Computed values

rev-vdW-DF2//r2SCAN+rVV10 predicts that a neutral P atom on As's site in clean GaAs(001)-c(4×4)β, strained by +3.0% in its plane (lateral cell area of 1.35 nm²) (remark: r2SCAN+rVV10 missed its lab check) has an E_seg, L8 → L1 (negative if favorable) of 0.36 eV, a segregation energy from the eighth atomic layer to the second atomic layer (a fourfold site next to two anions) (negative if favourable) of 0.10 eV, a segregation energy from the eighth atomic layer to the second atomic layer (a threefold site next to one anion) (negative if favourable) of 0.24 eV, an E_seg(8→4) (negative = favourable) of -0.09 eV and a segregation energy from layer 8 to layer 6, negative if favorable of 0.01 eV.

r2SCAN+rVV10 on r2SCAN geometries predicts that the recoil ejection of HfF from the surface of hydroxylated m-HfO2(-111) (terminal OH: 2.3 nm⁻², bridging OH: 2.3 nm⁻²) with 3.1 nm⁻² F replacing OH (whole-group outward normal kick of HfF (shared ligands counted), surface bonds 6 Hf-O + 1 F-Hf, Hf depth 2.01 Å below the highest atom, 1.31 nm² cell at 0 K) (remark: not checked against measurements) has an unrelaxed removal energy of neutral HfF (all atoms fixed) of 24.23 eV.

DFT (r2SCAN) predicts that Ru diffusion along the coincidence interface of Rh(111) with N-terminated TiN(111) (matched at 16:13 surface cells, rotated by 13.9°, TiN strained by -0.4% and -0.4%) (remark: this method missed its lab check; an idealized interface; not relaxed in its magnetic state) has a minimum activation energy over directions, referenced to bulk diffusion of -1.52 eV and a ΔQ + E_seg for the direction of lowest activation energy, with ΔQ = Qgb − Q_bulk of -1.64 eV.

DFT (r2SCAN) gives fluorine-site oxygen neighboring calcium-site lanthanum (O_F–La_Ca) in cubic CaF2 (space group #225) (charge 0, atom: F with 3 Ca at 2.38 to 2.39 Å and 1 La at 2.45 Å, 2.5 Å from the defect) a F Bader charge q (ground state) of -0.84 e and a defect-induced change in the Bader charge on fluorine of 0.01 e.

r2SCAN ΔSCF on HSE06 geometries gives an O atom (bonded to 2 Hf at 2.08 to 2.10 Å and 1 In at 2.13 Å; 1.9 Å from the defect's centre; 0.9 Å into the amorphous HfO2 from the interface) at an O vacancy (charge +2; 0.7 Å into the amorphous In3GaZn2O8 from the interface) in a stack of amorphous HfO2 on amorphous In3GaZn2O8 (remark: atoms' shifts narrowly missed their lab check; one small model of the interface) an O 1s core-level shift with respect to the mean binding energy in the interior of a-HfO2 without the defect of 1.00 eV.

DFT (r2SCAN) predicts that silicon on the hafnium site neighboring oxygen-site nitrogen (Si_Hf–N_O) in hafnon (HfSiO4) (charge state -1) (remark: such values missed their lab check, which had only other elements) has an initial-state Hf 4f core-level shift ΔEB with respect to the perfect crystal for the atom at 2.5 Å from the defect centre of -0.54 eV.

harmonic transition-state theory on rev-vdW-DF2 gives CH3N(CH3)CH2C(CH2)O* → CH3N(CH3)CHC(CH2)O* + H* on the Ni/Si-terminated NiSi(010) surface (lattice parameters b < a < c) (remark: this method missed its lab check on barriers) a log10(k1/s⁻¹), forward step, T = 200 °C of 9.0, a log10(k1/s⁻¹), forward step, T = 300 °C of 10.0, a log10(k1/s⁻¹), forward step, T = 400 °C of 10.7 and a log10(k_rev/s⁻¹) at 300 °C, per site at unit coverages of 3.9.

r2SCAN+rVV10//rev-vdW-DF2 predicts that the reaction ScBr3* + H* → ScBr2* + HBr* on Al/Sc-terminated Al3Sc(111) precovered with 10.3 H per nm² (lateral cell area: 1.16 nm²) (remark: the same calculation in rev-vdW-DF2 missed its lab check on clean surfaces' barriers; the layer rearranges into a higher form than its reference, and a lower one may exist; the path's real top is probably higher; only an estimate, as no saddle converged) has a ΔE‡ from the separately adsorbed reactants of 2.51 eV.

LAK on r2SCAN geometries predicts that a Zn atom (bonded to 4 O; 2.29 Å from the defect) at an O vacancy (charge +2; the missing O was bonded to 1 Ga and 3 Zn; nearest metals Ga at 1.8 Å, Zn at 2.0 Å, Zn at 2.3 Å, Zn at 2.5 Å and Ga at 2.9 Å) in a-InGaZnO (In:Ga:Zn = 1:1:4) (remark: such values missed their lab check; a learned potential made the glass) has a ⁶⁷Zn quadrupole coupling constant (C_Q) of 29.4 MHz.

B3LYP-D4/C-PCM with no outer waters gives the [Ce(C6H4O2)2(H2O)4]⁻ anion in water (distorted dodecahedral, doublet, ligand bound by 4 phenolic O; ligand, in any protonation state: catecholate) a shortest bond length from Ce to the ligand's phenolic O of 2.338 Å, a longest bond length from Ce to the ligand's phenolic O of 2.499 Å, a shortest Ce–OH2 bond length of 2.683 Å and a longest Ce–O(H2O) bond of 2.843 Å.

HSE06 on r2SCAN geometries predicts that an O atom (bonded to 1 In and 2 Ga; 3.41 Å from the defect) at interstitial H (charge +1; as a hydroxyl; nearest metals Ga at 2.4 Å, In at 2.6 Å, Ga at 2.8 Å, Ga at 2.9 Å and In at 3.0 Å) in amorphous In-Ga oxide (In:Ga = 2:1) (remark: such values missed their lab check; a learned potential made the glass) has an oxygen-17 quadrupolar coupling C_Q of 5.27 MHz.

DFT (r2SCAN) gives cubic InAs (space group #216) (under [111] uniaxial compressive stress) a relative volume change at 12% compressive strain of -6.0 %, a relative volume change at 14% compressive strain of -6.9 %, a relative volume change at 16% compressive strain of -7.8 % and a relative volume change at 18% compressive strain of -8.9 %.